Computed values

Crystal, Symmetry, Case, Theory, Remark, Result
clean (0001) facet of Ru, -, "reaction Hf(MeCp)2Me(OMe) → C14H19HfO* + H* (by C-H scission; Hf(MeCp)2Me(OMe) = methoxo(methyl)bis(methylcyclopentadienyl)hafnium) at a full inhibitor layer of 3-hexyne (bound by hexyne → C6H9* + ½ H2; 3.2 per nm²), 1.57 nm² cell, gas at 10 Pa", transition-state theory on rev-vdW-DF2//r2SCAN+rVV10, "not checked against measurements; a product has no bond to the surface, and might desorb; assumes that the H is carried off; with estimated vibrations", "log10(r_net / s⁻¹) per site at 150 °C, competing reactions neglected -21.2; log10(r_net / s⁻¹) per site at 250 °C, competing reactions neglected -18.0; log10(r_net / s⁻¹) per site at 350 °C, competing reactions neglected -15.8"
beta-Ga2O3 (110) twin GB, -, -, GGA-PBEsol, "from thin grains and few k-points, so it can be tenths of an eV off; a lower structure may exist", "E_HOMO − E_VBM,bulk 0.14 eV; lowest empty level referenced to the bulk CBM 0.00 eV"
a-InGaZnO4 (cooling rate 270 K/ps), -, "O atom (bonded to 1 In, 1 Ga and 2 Zn; 3.43 Å from the defect) at interstitial H (charge +1; as a hydroxyl; nearest metals Ga at 2.4 Å, Zn at 2.4 Å, Zn at 2.6 Å, Zn at 2.9 Å and Zn at 3.2 Å)", r²SCAN, such values missed their lab check; a learned potential made the glass, ¹⁷O quadrupolar coupling constant C_Q -2.01 MHz; ηQ 0.64
gaseous Ge(NH2)4, -, name: tetraaminogermane, ωB97X-D3(BJ), -, zero point energy (ZPE) 2.839 eV
the reaction Ru(Me-amd)2(CO)2* → Ru(Me-amd)(CO)2* + Me-amd* on Ru/Si-terminated CsCl-type RuSi(110), -, "Me-amd: N,N'-dimethylacetamidinate", optB88-vdW//rev-vdW-DF2, this method puts whole depositions too far uphill, "surface reaction energy ΔE, each adsorbate in its own cell -2.74 eV"
clean (110) facet of W, -, "reaction MoCl5 → MoCl4* + Cl* at a full inhibitor layer of bis(dimethylamino)dimethylsilane (bound by SiMe2(NMe2)2 → SiC4H12N* + C2H6N*; 1.3 per nm²), 1.48 nm² cell", r2SCAN+rVV10, "an unconfirmed saddle; the inhibitors move aside, over an unknown barrier", r‡(Mo–Cl) for the reacting atoms 3.07 Å; r‡(Mo–W) for the reacting atoms 2.91 Å; r‡(Cl–W) for the reacting atoms 3.29 Å
bare Si(100) in the p(2×2) buckled-dimer reconstruction, -, "surface Si atom (bonded to 3 Si, and to N of the adsorbate; 0.4 Å below the adsorbate-free surface's top heavy atom; one of 2 alike) beside intact adsorbed HfCp(NMe2)3, coverage 0.85 per nm²", r2SCAN ΔSCF on r2SCAN+rVV10 geometries, "its lab check passed, but had no case like this; partly dissociated, with a bond stretched by over 18%", "Si 2p3/2 binding energy (referenced to the vacuum level of the adsorbate-free surface, calibrated to one measured line) 104.77 eV; binding energy offset of the silicon 2p3/2 photoemission peak from the substrate's own peak 0.52 eV; ΔBE_initial(Si 2p3/2) vs. substrate peak 0.37 eV; Si 2p3/2 final-state shift vs. the substrate line 0.15 eV"
the gas-phase reaction Al(C2H5)3 → Al(C2H5)2(CH2) + CH3, -, -, optB88-vdW//PBE0-D3(BJ), not checked against measurements, ΔH_298K of reaction 330.4 kJ/mol
monoclinic HfO2, P21/c, "Co dopant on a Hf site (Co(Hf)), charge +2, spin 3/2, about C1 symmetry", r2SCAN on HSE06 geometries, "a lower, rearranged state exists; the ground state is unsure", N↑ − N↓ summed over all Co atoms 0.97 electrons; N↑ − N↓ summed over all Hf atoms -0.05 electrons; N↑ − N↓ summed over all O atoms 2.07 electrons
clean Mo(110) single-crystal surface, -, "ordered monolayer of the thiol C12H23F3S (R-SH → RS* + ½ H2, R = 12,12,12-trifluorododecyl), 4.77 molecules per nm², 1 per cell", rev-vdW-DF2, this kind of calculation missed its lab check; such tilts were far too large, polar angle of the tail axis measured from the substrate normal 34 deg
wurtzite GaN with Zn on 6.25% of the cation sites and Mo on 2.08% of the cation sites, -, "stress-free, one quasi-random Ga44Zn3MoN48 cell", DFT-LDA, not checked against measurements, kt2 (electromechanical coupling) 1.7 %
Ge–O bond cleavage in Ge(OH)F2-OGe(OH)3 (a cluster model of GeO2) by HF2⁻ in aqueous solution, -, "3 further explicit waters, etchant at 1 mol/L, associative path", r2SCAN-D4/SMD//B3LYP-D4, this method missed its lab check, "ΔG‡(25 °C, largest rise from reactants or any earlier minimum, incl. off-path) 40.9 kJ/mol; lg(k/s⁻¹) per bond from Eyring theory at 25 °C and c(etchant) = 1 mol/L 5.6"